Calculated properties

Calculations on AgAsO6Se(10-10) [No. 149] (top layer Se, then 2 O, from the bulk band edges) with HSE06 yield an electron affinity (EA) of 5.36 eV.
Calculations on CaO(210) (top layer CaO, then CaO, from the bulk band edges) with HSE06 yield an electron affinity (EA) of -0.29 eV. Measurements on CaO (Fm-3m) find an electron affinity of 1 eV.